Simulation summary

bare (010) surface of NiSi (space group Pnma, b < a and b < c), surface Si atom (bonded to 4 Ni and Si, and to Cl and Zr of the adsorbate; level with the adsorbate-free surface's top heavy atom) beside intact adsorbed ZrCl4, θ = 0.89 nm⁻² / RPBE ΔSCF on r2SCAN+rVV10 geometries (remark: its lab check passed, but had no case like this; the thin slab distorts; the surface is metastable, as it has a lower form; a bond of the surface opens) / core-level Si 2p3/2 binding energy (from the Fermi level, calibrated to one measured line): 99.98 eV / core-level Si 2p3/2 binding-energy shift (relative to the substrate's own line): 0.30 eV